| Formula | Case | Functional | Remark | Integrated IR absorption intensity per cell, polarised along the surface normal [km/mol] |
|---|---|---|---|---|
| α-cristobalite SiO2(101) with 4.9 single silanols per nm² | band of the antisymmetric Si-O stretch of O bonded to two Si (one mode per cell) at the reacting site before the step O-SiMe3* + Sn(NMe2)4 → O-Sn(NMe2)3* + SiMe3(NMe2) (earlier: SiMe3(NMe2) binds at O-H and loses NMe2 as HNMe2), 1.6 nm² cell | r2SCAN+rVV10 | not checked against measurements | 360 |